Computed values

compound  space group  functional  result
Mg3Sr4  P6/mmm  DFT-r2SCAN  average net Bader charge per Sr atom 0.67 e; average net Bader charge per Mg atom -0.89 e
IrK2O4Rb2  C2/m  DFT-r2SCAN  average net Bader charge per Rb atom 0.82 e; average net Bader charge per K atom 0.82 e; average net Bader charge per Ir atom 1.34 e; average net Bader charge per O atom -1.16 e
Ta2Pd9Cu  P4/mmm  DFT-r2SCAN  average net Bader charge per Ta atom 1.63 e; average net Bader charge per Pd atom -0.39 e; average net Bader charge per Cu atom 0.22 e
Br6Ra2V  P2_1/c  r2SCAN+U+rVV10  average net Bader charge per Ra atom 1.61 e; average net Bader charge per V atom 1.34 e; average net Bader charge per Br atom -0.76 e
AuB4Pd12  Im-3  DFT-r2SCAN  average net Bader charge per Pd atom -0.08 e; average net Bader charge per Au atom -0.13 e; average net Bader charge per B atom 0.28 e
Ca2Ge4Ir3Mn  P-4m2  DFT-r2SCAN  average net Bader charge per Ca atom 1.43 e; average net Bader charge per Mn atom 0.64 e; average net Bader charge per Ir atom -1.27 e; average net Bader charge per Ge atom 0.08 e
Y3CuSn2  Pnma  DFT-r2SCAN  average net Bader charge per Y atom 1.56 e; average net Bader charge per Cu atom -1.08 e; average net Bader charge per Sn atom -1.80 e
Au2Ca8Ir  Cm  DFT-r2SCAN  average net Bader charge per Ca atom 1.11 e; average net Bader charge per Ir atom -3.41 e; average net Bader charge per Au atom -2.75 e
Ga12Mg6Nb  R-3  DFT-r2SCAN  average net Bader charge per Mg atom 1.51 e; average net Bader charge per Nb atom 0.73 e; average net Bader charge per Ga atom -0.82 e
Cr3Mn5O16  Cm  r2SCAN+U  average net Bader charge per Mn atom 2.01 e; average net Bader charge per Cr atom 2.05 e; average net Bader charge per O atom -1.01 e
CuGaZn6  P4/mmm  DFT-r2SCAN  average net Bader charge per Cu atom -0.18 e; average net Bader charge per Zn atom 0.05 e; average net Bader charge per Ga atom -0.14 e
C2GeTa3  P6_3/mmc  DFT-r2SCAN  average net Bader charge per Ta atom 1.62 e; average net Bader charge per Ge atom -0.89 e; average net Bader charge per C atom -1.99 e
Pd2Sc3  P4/mbm  DFT-r2SCAN  average net Bader charge per Sc atom 1.37 e; average net Bader charge per Pd atom -2.06 e
Cs2Te6UY2  C2/m  r2SCAN+rVV10  average net Bader charge per Cs atom 0.78 e; average net Bader charge per Y atom 1.87 e; average net Bader charge per U atom 1.81 e; average net Bader charge per Te atom -1.19 e
Au2Mg2Zn  P4/mbm  DFT-r2SCAN  average net Bader charge per Mg atom 1.60 e; average net Bader charge per Au atom -1.70 e; average net Bader charge per Zn atom 0.19 e
O3VZn  C2/c  r2SCAN+U  average net Bader charge per Zn atom 1.36 e; average net Bader charge per V atom 2.21 e; average net Bader charge per O atom -1.19 e